First-principles data

formula; symmetry; system; method; remark; result
S in place of one Rh atom 4.0 Å below the Rh(110) surface; -; -; BEEF-vdW on rescaled rev-vdW-DF2 geometries; the same calculation in rev-vdW-DF2 missed its lab check on pure metals; "substitution energy of S for Rh (S referenced to gas-phase H2S minus H2, Rh to solid Rh) 0.90 eV; seg. energy (ref. like site at depth 5.2 Å, negative favors this site) -0.03 eV"
gas-phase homolysis In(C3H5) → In + C3H5• (allyl); -; -; r2SCAN-D4//ωB97X-D3(BJ); "not checked against measurements; a structure keeps a stray imaginary mode"; ΔE_diss(0 K) 1.81 eV
gas-phase protolysis transition state [WCl6···CH3CH(CH3)OH]‡ leading to W(CH3CH(CH3)O)Cl5 + HCl; -; singlet path; ωB97X-V; -; "r_W–Cl (breaking bond) 3.05 Å; bond order (Mayer) of the W–Cl bond undergoing cleavage 0.43; r_H–O (breaking bond) 1.18 Å; bond order (Mayer) of the H–O bond undergoing cleavage 0.42; r_W–O (forming bond) 2.02 Å; MBO(W···O) for the bond being formed 0.74"
dissociative electron ionisation of an isolated NiBr molecule (products: Ni, Br⁺, 2 e⁻); -; -; CCSD(T)//ωB97X-D3(BJ); "not checked against measurements; includes a large, rough spin-orbit shift"; Eth (thermochemical, 0 K) 15.05 eV
gas-phase reaction HfCl4 + cyclo[OSiH2OSiH2OSiH2OSiH2] → Hf(OSiH2OSiH2OSiH2OSiH2Cl)Cl3; -; "second reactant: a molecular model of a siloxane ring of four Si; surface modeled: silica"; ωB97X-D3(BJ); the new group bends back onto the metal, which a surface may not allow; "Hf Hirshfeld charge (product) 0.68 e; q_Hirshfeld(Si) at the reaction site in the product 0.40 e"
CoSi (cobalt monosilicide); P2_13; silicon antisite on the cobalt site paired with cobalt interstitial, lowest such form found; r2SCAN; -; "defect relaxation volume (128-site supercell) 20.2 Å^3; net atomic charge of antisite Si from Bader analysis 0.74 e; Q_Bader(Co_i) -2.20 e"
freestanding Hf0.5Zr0.5O2 membrane with (001) faces and 8 cation layers, derived from the tetragonal P42/nmc polymorph; -; indexed on a 3.6 × 3.6 × 5.2 Å cell, Hf and Zr in alternate planes, in-plane lattice relaxed, with areas as cut, bare; one-shot HSE06 on r2SCAN+rVV10 orbitals and geometries; "not checked against measurements; the film left that phase as it relaxed, and what it became depends on the search; the k-mesh can miss a band edge"; "ionisation energy I (mean of top and bottom faces) 9.11 eV; electron affinity χ (two-surface average) 3.43 eV; calculated energy gap (counting any surface states) 5.7 eV"
gas-phase dissociation CH2=CHCN⁻ → C2H3⁻ + CN; -; parent molecule: acrylonitrile; ωB97M-V//ωB97X-D3(BJ); "not checked against measurements; more diffuse functions might bind the anion more; the ion is at best metastable; a dipole-bound anion wouldn't show in this basis"; reaction energy for dissociation at 0 K 5.18 eV
non-crystalline InGaZnO4; -; "O atom (bonded to 2 In, 1 Ga and 1 Zn; 2.63 Å from the defect) at interstitial H (charge -1; as H on metal; nearest metals In at 2.1 Å, In at 2.1 Å, Zn at 2.7 Å, Ga at 2.7 Å and In at 2.7 Å)"; r2SCAN; "not checked against measurements; a learned potential made the glass; usually not the lowest form at this charge; without the cell's charged background, about 0.2 eV higher per unit of positive charge; with the core hole its sign may differ"; "initial-state O 1s core-level binding energy shift relative to the O average in the defect-free film -0.41 eV; O 1s binding energy shift in the initial-state approximation, relative to the same atom without the defect -0.12 eV"
amorphous mixed oxide of indium, gallium and zinc in the atomic proportions 5:1:3; -; O atom (bonded to 2 In and 1 Zn at 2.00 to 2.05 Å), defect-free, quenched sample 2; LAK on r2SCAN geometries; "such values missed their lab check; a learned potential made the glass; the sign means little, as η is near 1"; ¹⁷O NMR quadrupolar coupling parameter C_Q -3.39 MHz
α-cristobalite SiO2(101) with 4.9 single silanols per nm²; -; "O atom (in Cl3H2HfO3Si; bonded to Si and Hf) of the adsorbed product of the step Si-O-H* + HfCl4 → Si-O-HfCl3* + HCl (earlier: SiCl4 binds at O-H and loses Cl as HCl, then H2O replaces the grafted group's Cl with OH, releasing HCl (three times)), coverage 0.61 per nm²"; HSE06 ΔSCF on r2SCAN+rVV10 geometries; "not checked against measurements; the product may have lower forms"; O 1s binding energy shift relative to O bonded to 2 H in gas-phase H2O -2.66 eV
monoclinic (P21/c) Hf0.5Zr0.5O2 with Cd on 3.12% of the cation sites and compensating vacancies on 1.56% of the O sites; -; stress-free, one quasi-random Zr16Hf15CdO63 cell; LDA; -; "mean static dielectric constant at fixed strain 18.3; smallest eigenvalue of the static εr tensor at zero strain change 15.1; ε2^S (static, ε1^S ≤ ε2^S ≤ ε3^S, principal values) 19.2; maximum principal static dielectric constant, strain-clamped 20.6"
gaseous GeCl3; -; name: trichlorogermyl radical; ωB97X-D3(BJ); -; "harmonic wave number ν̃ of vibration 1 of 6 in order of increasing energy 133 cm⁻¹; harmonic wave number ν̃ of vibration 2 of 6 in order of increasing energy 134 cm⁻¹; harmonic wave number ν̃ of vibration 3 of 6 in order of increasing energy 172 cm⁻¹; harmonic wave number ν̃ of vibration 4 of 6 in order of increasing energy 405 cm⁻¹; harmonic wave number ν̃ of vibration 5 of 6 in order of increasing energy 443 cm⁻¹; harmonic wave number ν̃ of vibration 6 of 6 in order of increasing energy 443 cm⁻¹"
gas-phase reaction Zn(NEtMe)2 + H2O → Zn(NEtMe)(OH) + HNEtMe; -; -; PBE0-D3(BJ); -; "transition-state imaginary wavenumber (magnitude) 922 cm⁻¹; O-H distance of the breaking bond at the TS 1.165 Å; Zn-N distance of the breaking bond at the TS 1.946 Å; dTS(N-H), forming bond 1.361 Å; dTS(Zn-O), forming bond 2.096 Å"
hydroxylated wurtzite ZnO(0001), with 5.6 bridging OH per nm²; -; "surface O atom (bonded to H and 2 Zn; accepting an H bond from O; 0.2 Å above the adsorbate-free surface's top heavy atom) beside the adsorbed product of the step O-H* + GaMe3 → O-GaMe2* + CH4, coverage 0.92 per nm²"; HSE06 ΔSCF on r2SCAN+rVV10 geometries; "its lab check passed, but had no case like this; the slab has an unscreened polarization field; the slab's own field lowers the top's lines by roughly 0.2 eV against the substrate's; the product may have lower forms"; "O 1s core-electron binding energy (CEBE) from the adsorbate-free substrate's vacuum level on a scale anchored to one measured line 534.40 eV; ΔEB(O 1s) relative to the substrate line 1.29 eV"
Al_2 cluster on monolayer WSe2; -; lowest form found, unreacted with the surface; rev-vdW-DF2; the same calculation in r2SCAN+rVV10 missed its lab check; "island binding energy per atom with respect to well-separated adatoms (> 0 if bound) 0.30 eV; energy required to detach a single atom from the cluster onto the bare surface as an isolated adatom 0.59 eV; excess energy per atom relative to the bulk metal 1.98 eV; E_bind per atom, free-atom reference (positive = stable) 1.37 eV"
zinc-blende BP; F-43m; As on B's site, charge +2; r2SCAN + T-matrix; not checked against measurements; resonance frequency for phonon scattering 5.0 THz
interstitial molecular O2 in amorphous In-Ga-Zn-O with In:Ga:Zn of 2:1:1; -; at a site beside a void where it rests at charge 0 as a triplet O2 molecule, with O bonded to no metal, and O bonded to Zn at 2.38 Å, In at 2.63 Å; HSE06; "a learned potential made the glass; not checked against measurements, and a related check on crystals missed; one site in one model"; correlation energy U including structural relaxation -0.25 eV
Ni5Al3; Cmmm; with the a axis shorter than b; PBEsol; not checked against measurements; "areal ballistic conductance for transport normal to the (111) plane 0.627 ×10¹⁵ S/m²; ⟨G/A⟩ in the ballistic limit, averaged over all plane normals 0.604 ×10¹⁵ S/m²"
gas-phase reaction AsH2(NEt2) → AsH2 + NEt2; -; -; ωB97M-V//PBE0-D3(BJ); not checked against measurements; "reaction enthalpy for bond cleavage at 298 K 214.1 kJ mol⁻¹; Gibbs free energy of reaction at 298 K and 1 bar 162 kJ mol⁻¹; Gibbs free energy of reaction at 500 K and 1 bar 127 kJ mol⁻¹; Gibbs free energy of reaction at 700 K and 1 bar 93 kJ mol⁻¹"
mono-F-terminated Si(100)-(2×1) (one F bonded to each dimer atom); -; "etch step (*Si)2GeF2 + HF(g) → (*Si)GeF3 + *SiH (HF breaking the Ge-Si back bond; once the site has reacted with 1 F2; Ge in place of the reacting Si atom), 1.18 nm² cell"; ωB97M-V//r2SCAN+rVV10; r2SCAN+rVV10 missed its lab check on barriers; "activation energy Ea, referenced to the adsorbed state 2.09 eV; transition-state energy relative to the separated reactants 1.70 eV; reverse activation energy 2.00 eV; overall energy barrier (largest energy rise from any state to any later state) 2.09 eV"
HF-induced Si–N bond scission at the Si(OH)2-NH unit of the silicon nitride model ring Si(OH)2NH(SiH2NH)2 in water; -; 3 further explicit waters, etchant at 1 mol/L, associative path; PBE0-D3(BJ)/SMD//B3LYP-D4; "this method missed its lab check; the change with temperature is unreliable; ωB97M-V's Si-N barriers are far below those from measured etch rates"; log10 of the Eyring rate constant per bond (s⁻¹) at 80 °C and 1 M etchant 4.8
the reaction MoF* → Mo* + F* on Mo(110) precovered with 10.7 F per nm²; -; 1.12 nm² cell; harmonic transition-state theory on r2SCAN+rVV10//rev-vdW-DF2; "the same calculation in rev-vdW-DF2 missed its lab check on clean surfaces' barriers; the layer rearranges into a higher form than its reference, and a lower one may exist; the layer has a lower arrangement that the search missed; the saddle has no imaginary mode on a rigid slab"; "log10 kf(200 °C) in s⁻¹ 7.6; log10 kf(300 °C) in s⁻¹ 8.4; log10 kf(400 °C) in s⁻¹ 8.9; 300 °C reverse rate constant per site at unit coverages, log10(k/s⁻¹) 11.2"
isolated neutral Lu–Pt atom pair; -; lowest electronic state found, classical scattering by the repulsive part of the potential, by centre-of-mass energy; scalar-relativistic LDA; not checked against measurements; "momentum-transfer cross section at 100 eV 5.07 Å²; momentum-transfer cross section at 300 eV 3.48 Å²; momentum-transfer cross section at 1000 eV 2.13 Å²; momentum-transfer cross section at 3000 eV 1.27 Å²"